DFT results

Crystal  Space group  System  Theory  Remark  Result
Hf0.625Zr0.375SiO4  I41/amd  substitutionally disordered alloy  r2SCAN  -  atomic volume 11 A^3/atom
orthorhombic Ta2ZrC  Cmmm  (100) slab, outermost layer Ta2ZrC, subsurface Ta2ZrC  r2SCAN  -  Δz of surface Zr (positive away from the slab center) -0.08 angstrom; Δz of surface Ta (positive away from the slab center) -0.06 angstrom; Δz of surface C (positive away from the slab center) 0.14 angstrom
gamma-BiB3O6  P21/c  V_Bi  r²SCAN with HSE06 band edges  -  unpaired electron number in the q = -2 state 1; unpaired electron number in the q = -3 state 0.00
triclinic C16H16O5S  P-1  N_O, site 2i at 0.38 0.75 0.55  r²SCAN+rVV10 with HSE06 band edges  -  acceptor ionization energy (0/-) 2.82 eV; (0/-) level's depth below the conduction band minimum 0.99 eV
tetragonal TmPO4  I41/amd  (110) slab, outermost layer 2 O, subsurface TmP, from the bulk band edges  HSE06  4f levels left out  electron affinity χ 1.1 eV
monoclinic CdC6O4Cl2·3H2O  C2/c  (010) slab, outermost layer 2 H, subsurface half a plane of O4H4 and 2 Cl  r²SCAN+rVV10  -  specific surface energy 0.3 J m⁻²
In6S7  P21/m  F on S's site, site 2e at 0.83 0.25 0.97  HSE06  -  (+/0) level relative to the valence band maximum 0.81 eV; donor ionization energy (+/0) 0.00 eV
orthorhombic AlGaN2  Pmc21  Mg_Al, in the growth that favours it most  r²SCAN with HSE06 band edges  further charges may be stable  formation energy with the Fermi level at midgap 0.79 eV
β-PtI2  P21/c  (100) surface, ending in I over Pt, I and I, from the bulk band edges  HSE06  -  ionization potential 6.1 eV
wurtzite AlN  -  Ge_Al–N_i pair  r2SCAN  the host may rearrange around Ge_Al–N_i(-4); Ge_Al–N_i(-4) may not be converged  (2-/4-) level relative to the valence band maximum 4.80 eV
monoclinic YSbSe3  P21/m  V_Sb  r²SCAN+rVV10 with HSE06 band edges  -  ZPL of the conduction-band-to-defect transition (initial charge state -2) 0.91 eV; reorganisation energy λ for electron capture by a centre of charge -2 0.31 eV; average phonon energy for electron capture in charge state -2 24 meV; Huang–Rhys factor S (lower bound, electron capture, q = -2) 12.9; classical energy barrier to non-radiative electron capture by the defect in charge state -2 0.29 eV; peak photon energy emitted if electron capture by the -2 charge state is radiative 0.60 eV
tetragonal GaInAg2Te4  I-4  Sn_In, in the growth that favours it most  r²SCAN+rVV10 with HSE06 band edges  -  ΔEf(q = +1) with the Fermi energy at the VBM 0.01 eV; ΔEf(q = 0) with the Fermi energy at the VBM 0.83 eV; ΔEf(q = -1) with the Fermi energy at the VBM 1.98 eV
CdPtGeO5  C2/c  In on Cd's site  r²SCAN with HSE06 band edges  further charges may be stable  ZPL for capture of a valence-band hole (initial charge state 0) 1.82 eV; lattice relaxation energy for hole capture by the 0 charge state 0.75 eV; ⟨ħω⟩ (h⁺ capture, initial q = 0) 64 meV; Huang–Rhys factor S (lower bound, hole capture, q = 0) 11.7; classical hole capture barrier from the configuration coordinate diagram (initial charge 0) 0.38 eV; emission peak energy for radiative hole capture in charge state 0 1.06 eV
monoclinic ZrHfO4  Pc  F_O–W_Hf pair, an ordered alloy  PBE0  -  (3+/2+) level relative to the valence band maximum 3.26 eV; (2+/+) level relative to the valence band maximum 3.58 eV; (+/0) level relative to the valence band maximum 4.81 eV; acceptor ionization energy (0/-) 5.14 eV
cubic ZnCu2O4  Fd-3m  (100) slab, outermost layer half a plane of Zn, subsurface 2 O  r2SCAN  -  mean tensile surface stress (τ11 + τ22)/2 1.1 N/m
GaAs  -  Se–vacancy pair moving on the As sublattice, zinc-blende, q = +2  RPA+ on r²SCAN's orbitals  The guest and the vacancy have formal charges of one sign, so they may repel, and be kept together only by the definition; this method missed its lab check  migration barrier in all three dimensions 2.32 eV
Pb0.257Sn0.743Te  Fm-3m  substitutionally disordered alloy  HSE06  -  calculated energy band gap 0.6 eV
orthorhombic GaAuLa  Imm2  (101) slab, outermost layer half a plane of Au, subsurface La  r2SCAN  -  WF 3.5 eV
Ca2PtAl  R3m  -  r²SCAN+rVV10  -  layer strain upon isolation from the bulk 1.5 %; bulk interlayer spacing 7.30 angstrom; shortest interatomic distance between layers 4.23 angstrom
baddeleyite (ZrO2)  -  Al_Zr–Ge_Zr pair  PBE0  the host may rearrange around Al_Zr–Ge_Zr(+2); the host may rearrange around Al_Zr(+1)  binding energy of the complex (energy cost of separating the pair) for Al_Zr^{•} + Ge_Zr^{•} → (Al_Zr–Ge_Zr)^{••} 0.41 eV
LaAlO3  R-3c  F migration by the vacancy mechanism, rhombohedral, on O's site, paired with a vacancy of O, charge +3  r2SCAN  The guest and the vacancy have formal charges of one sign, so they may repel, and be kept together only by the definition  energy barrier for three-dimensional migration 0.69 eV; highest saddle-point energy for solute jumps 0.64 eV
triclinic Ti7LiCs3O16  P1  Al_Ti, site 1a at 0.2 0.1 0.62  r²SCAN with HSE06 band edges  -  acceptor ionization energy (0/-) 1.05 eV; (0/-) level's depth below the conduction band minimum 3.51 eV
AsO2  P21/m  -  HSE06  -  calculated Eg (monolayer) 5.19 eV
SrMg2N2  P-3m1  (10-10) surface, ending in half a plane of Sr over MgN, from the bulk band edges  HSE06  -  electron affinity χ -0.5 eV
cubic In3S4  Fd-3m  V_In^{×}, site 8a at 0.12 0.12 0.12, In-rich  r2SCAN  Another defect let the crystal relax to a form that is 10 meV per atom lower, so the crystal may be unstable, though in a metal so small a gain may come from the sampling of k-points  formation enthalpy -1.1 eV
Pt8In2As  P4/mmm  (101) surface, ending in Pt over Pt and, on the other side, ending in Pt over In  r2SCAN  -  mean surface energy γ 1.68 J m⁻²; mean direction-averaged surface stress (tensile positive) 1.4 N/m
HgZnSe2  Pna21  (110) surface, ending in Hg over Se, from the bulk band edges  HSE06  -  electron affinity χ 4.9 eV
rhombohedral AlZnPSe  R3m  Fe_Zn, in the growth that favours it most  r²SCAN with HSE06 band edges  further charges may be stable  ΔEf(q = +1) with the Fermi energy at the VBM 0.21 eV; ΔEf(q = 0) with the Fermi energy at the VBM 0.95 eV; ΔEf(q = -1) with the Fermi energy at the VBM 3.19 eV
orthorhombic Sn2Pt2VSc  Pmn21  (011) slab, outermost layer Sc, subsurface Pt  r2SCAN  -  WF 3.5 eV
cuprite Cu2O  -  Mg_Cu  r2SCAN  the host may rearrange around Mg_Cu(-1)  acceptor ionization energy (0/-) 0.83 eV
orthorhombic CdGeN2  Pna21  C_N, site 4a at 0.11 0.16 0.42  r²SCAN with HSE06 band edges  -  ZPL for capture of a valence-band hole (initial charge state -1) 1.48 eV; lattice relaxation energy for hole capture by the -1 charge state 0.36 eV; ⟨ħω⟩ (h⁺ capture, initial q = -1) 52 meV; Huang–Rhys factor S (lower bound, hole capture, q = -1) 7.0; classical hole capture barrier from the configuration coordinate diagram (initial charge -1) 0.87 eV; emission peak energy for radiative hole capture in charge state -1 1.12 eV
monoclinic Zr2HfCa3N6  C2/m  Li_Ca, site 2a at 0 0 0  HSE06  -  acceptor ionization energy (0/-) 0.00 eV; (0/-) level's depth below the conduction band minimum 1.41 eV